crystal	case	functional	zero-point vibrational energy (ZPVE) correction to the barrier height from the adsorbed state [eV]	zero-point vibrational energy (ZPVE) contribution to the transition state energy relative to isolated reactants [eV]	zero-point vibrational energy (ZPVE) correction to the pre-reaction adsorption energy [eV]	vibrational zero-point correction to the product energy with respect to the infinitely separated reactants [eV]
(100) silicon with a 2×1 dimer reconstruction and every dimer atom singly Cl-terminated	etch step (*Si)2(*SiCl)SnCl + HCl(g) → (*Si)(*SiCl)SnCl2 + *SiH (HCl breaking the Sn-Si back bond; Sn in place of the reacting Si atom), cell area 1.18 nm²	r2SCAN+rVV10	-0.09	-0.06	0.03	0.05
α-cristobalite SiO2(101) with 4.9 single silanols per nm²	etch step (*O)3Si(SH) + HF(g) → (*O)2SiF(SH) + *OH (HF breaking the Si-O back bond), 1.63 nm² cell	r2SCAN+rVV10	-0.04	0.03	0.08	0.10